Simulation summary

an optimally tuned hybrid with spin-orbit coupling run on MgP₈Si₄Zn₃ (space group P4̄, no. 81) finished: computed energy band gap = 2.1 eV
r²SCAN run on Au₄GaPt₂ (space group P4/mmm, no. 123) finished: computed energy band gap = 0.0 eV
HSE run on MgCd7Te16 (space group P-1) finished: computed energy band gap = 1.1 eV
HSE run on AsLiO₃ (space group R3c, no. 161) finished: computed energy band gap = 3.3 eV
r2SCANh run on MgSe₈Zn₇ (space group F4̄3m, no. 216) finished: computed energy band gap = 2.6 eV
HSE run on HfMgN₄V₂ (space group P3̄m1, no. 164) finished: computed energy band gap = 0.3 eV
GGA-PBEsol run on DyHfRu₃Sc (space group P4mm, no. 99) (remark: 4f levels left out) finished: computed energy band gap = 0.0 eV
DD-RSH-CAM run on VO2F (space group P21/c) finished: computed energy band gap = 4.9 eV